Calculated properties

Formula  System  Theory  Al–O(carboxyl) Wiberg bond index  Smallest Wiberg bond order among the Al–OH2 bonds  Highest Wiberg bond index (WBI) between Al and a coordinated water molecule
aqueous [Al(C4H2O4)(H2O)4]⁺  octahedral, singlet, ligand bound by 2 carboxyl O; ligand, in any protonation state: maleate  ωB97M-V/SMD//B3LYP-D4 with no outer waters  0.46  0.34  0.35